DFT results

formula  space group  theory  calculated energy band gap [eV]
InAlS₃  P6₁  HSE06  3.46